Ni8Co9La2 (space group R-3m, No. 166) / r²SCAN / maximum local moment m_max 1.91 μ_B / μ_0M_s 0.90 T / absolute value of the spin polarization at EF 61 % / E(lowest non-FM order) − E(FM) 110.2 meV per magnetic atom